Computed values

Task: estimate the PBE0-D3(BJ)//ωB97X-D3(BJ) result for gas-phase TiF4(AsH3) fragmentation yielding TiF4 and AsH3 (remark: not checked against measurements).
Answer: bond dissociation energy at 0 K 0.14 eV

Task: estimate the ωB97M-V//ωB97X-D3(BJ) result for the gas-phase dissociation TiMeF2 → TiF2 + CH3 (remark: not checked against measurements).
Answer: bond dissociation energy at 0 K 2.77 eV